Simulation summary

We ran DFT-PBEsol on YSbO3 (R3m, no. 160) (P = 1.5 GPa) and found that its lowest Γ-point phonon frequency excluding acoustic modes (imaginary reported as negative) is 129.1 cm⁻¹, its mean high-frequency relative permittivity is 4.148, its directionally averaged long-wavelength refractive index is 2.037 and its refractive index difference ne − no is -0.080.